Calculated properties

We ran r²SCAN on the carbon-tin pair (C_O–Sn_Hf) in monoclinic HfO2 (P21/c, No. 14) (charge -2, on the O site with 4 Hf at 2.14 to 2.25 Å) and found that its atoms-in-molecules (AIM) charge of one hafnium atom 2.9 Å from the defect's center is 2.54 e, its atoms-in-molecules (AIM) charge of one oxygen atom 3.1 Å from the defect's center is -1.30 e, its atoms-in-molecules (AIM) charge of one oxygen atom 3.2 Å from the defect's center is -1.29 e, its atoms-in-molecules (AIM) charge of one oxygen atom 3.3 Å from the defect's center is -1.30 e, its atoms-in-molecules (AIM) charge of one oxygen atom 3.4 Å from the defect's center is -1.29 e and its atoms-in-molecules (AIM) charge of one oxygen atom 3.5 Å from the defect's center is -1.35 e.